## Si(110), with one H on each top Si atom, reaction Si-H* + SiH3Me → Si-SiH2Me* + H2 (SiH3Me = methylsilane), 1.25 nm² cell
r²SCAN+rVV10 results
remark: this method missed its lab check on barriers; a lower path may exist
reaction barrier from the adsorbed state: 2.46 eV
transition-state energy referenced to the reactants at infinite separation: 2.26 eV

## OH-terminated α-cristobalite SiO₂(101), 4.9 single SiOH/nm², reaction O-SiH2(NHtBu)* → O-SiH2(NH2)* + Me2C=CH2 (alkene elimination; following O-H* + SiH2(NHtBu)2 → O-SiH2(NHtBu)* + tBuNH2; the grafted Si is bonded to one O of the surface), 1.63 nm² simulation cell
HSE06-D3(BJ)//r²SCAN+rVV10 results
remark: not checked against measurements
reaction barrier: 2.07 eV
backward barrier from the adsorbed products: 1.46 eV

## Si₃N₄ (amorphous), reaction Si-N + NH3 → Si-NH2 + H-N of one molecule with one Si-N bond, single typical site: bond length 1.84 Å, Si under attack with 4 N neighbors, departing N with 3 Si neighbors and angles to the bond of 102° and 118°
rev-vdW-DF2 on r²SCAN+rVV10 geometries results
remark: barely checked against measurements; a learned potential made the glass; other bonds change too; probably about 0.2 eV too low, to judge by coupled cluster on molecules; the highest of 2 saddles; the molecule is no longer intact at the start; a higher saddle may lie on the way
activation energy Ea from the lowest-energy pre-reaction state at the bond: 0.48 eV

## 4H-SiC(0001), with one OH on each top Si atom, reaction O-H* + MoO2Cl2 → O-MoO2Cl* + HCl, 0.98 nm² cell
rev-vdW-DF2//r²SCAN+rVV10 results
remark: r2SCAN+rVV10 missed its lab check on barriers; a higher saddle may lie on the way; a lower path may exist; on the hexagonally stacked one of this polytype's two terraces
reaction barrier from the adsorbed state: 0.73 eV
transition-state energy referenced to the reactants at infinite separation: 0.40 eV